compound & case & theory & remark & energy of segregation from the center of the slab (negative if exothermic) [eV per N] \\
\hline
a free-standing (-111) film of 6 cation layers cut from monoclinic (P21/c) Hf0.5Zr0.5O2 & Hf and Zr in alternate planes, bare, doped with 2 N for O and 1 O vacancy per 44 Å² cell, dopants in the second cation layer & r2SCAN on r2SCAN+rVV10 geometries & the same calculation in r2SCAN+rVV10 missed its lab check; includes a move of the O vacancy to the surface & -0.434 \\
unsupported 6-cation-layer HfO$_2$ (101) slab cleaved from the tetragonal P42/nmc phase & indexed on a 3.6 × 3.6 × 5.2 Å cell, bare, doped with 2 N for O and 1 O vacancy per 45 Å² cell, dopants in the outermost cation layer & one-shot HSE06 on r2SCAN+rVV10 orbitals and geometries & the same calculation in r2SCAN+rVV10 missed its lab check; the doped film is only metastable; the doped film is only metastable with the dopants in the middle & -0.320 \\